DFT results

At the MACE-MPA-0 (machine-learned potential) level, Cu1 Zr1 (#221) (uniaxial strain ∥ [110]: -0.8%) shows an E_strain of 0.282 meV/atom and a uniaxial stress σ (positive in tension) of -0.647 GPa.
At the SevenNet-0 (machine-learned potential) level, Br3 Cl3 Cs2 Pb2 (#166) ((0001) biaxial strain, ε∥ = +2%, ε⊥ = 0) shows an E_strain of 4.290 meV/atom and a mean in-plane stress σ∥ (positive = tensile) of 0.817 GPa.
At the PBEsol+D3(BJ) level, sphalerite (zinc sulfide) ((110) plane strained biaxially by -1.5%) shows an E_strain of 4.127 meV/atom and a mean in-plane stress σ∥ (positive = tensile) of -2.175 GPa.
At the MACE-MPA-0+D3(BJ) (machine-learned potential) level, Ge1 N2 Si1 (#160) ((0001) plane strained biaxially by -2%) shows an E_strain of 10.29 meV/atom and a mean in-plane stress σ∥ (positive = tensile) of -6.322 GPa.
At the PBEsol level, As2 Cl1 Co2 P1 (#4) ([001]–[010] shear strain: +1.2%) shows an E_strain of 0.444 meV/atom and a shear stress of 0.810 GPa.
At the MACE-MPA-0+D3(BJ) (machine-learned potential) level, a two-dimensional structure of Hf1 S8 Sn3 (biaxially strained in plane by -1%) shows an E_strain of 2.585 meV/atom and an average in-plane stress (tensile positive) of -1.081 N/m.
According to MACE-MPA-0+D3(BJ) (machine-learned potential), Zr2N2ClBr (Pmm2) (+1.6% biaxial strain in the (001) plane) has an E_strain of 5.881 meV/atom and a mean in-plane stress σ∥ (positive = tensile) of 2.813 GPa.
According to PBEsol, beta-tridymite silica (#194) ((0001) biaxial strain, ε∥ = +2%, ε⊥ = 0) has an E_strain of 13.89 meV/atom and a mean in-plane stress σ∥ (positive = tensile) of 6.568 GPa.